aqueous [BOF(OH)2]²⁻, tetrahedral, singlet; ωB97M-V/SMD//B3LYP-D4 with no outer waters; IAO charge on B 0.85 e; IAO partial charge on coordinated F -0.64 e; mean IAO partial charge on the OH ligands -0.51 e; IAO charge on the oxo ligand -1.19 e; intrinsic atomic orbital (IAO) charge of the most positive hydrogen 0.374 e